1. ZnCdTe2 in Cm: HSE06 hybrid DFT computed band gap 1.7 eV
2. BeZn4Se3Te2 in Imm2: DFT (PBEsol) computed band gap 1.2 eV
3. TiPtS2Se2 in P-3m1: HSE06+D3(BJ) computed band gap 0.0 eV
4. YIn in R-3m: DFT-LDA computed band gap 0.0 eV
5. MgNiCuZn in F-43m, 2.5 GPa: DFT (PBEsol) computed band gap 0.0 eV
6. Li2NaInCl6 in R3, -2.4% (10-10) biaxial strain: GW (G0W0@HSE06) computed band gap 6.8 eV
7. NaGdSe2 in R-3m, -2.4% biaxial strain in the (0001) plane, other dimensions held: PBEsol0 computed band gap 2.7 eV
8. Ti6Ga2C in P4/mmm, +1% uniaxial strain along [001]: LAK computed band gap 0.0 eV
9. Sc3TlC in Pm-3m: HSE06 hybrid DFT computed band gap 0.0 eV
10. TlCdAsCl6 in P312, cell parameters taken from TlCdSbCl6: HSE06 hybrid DFT computed band gap 4.0 eV
11. K2BeGeTe4 in I-4, (001)-plane biaxial strain: +3%, cell clamped out of plane: HSE06 hybrid DFT computed band gap 1.6 eV
12. MAX-phase Zr2InN, +2% (11-20) biaxial strain: HSE06 hybrid DFT computed band gap 0.0 eV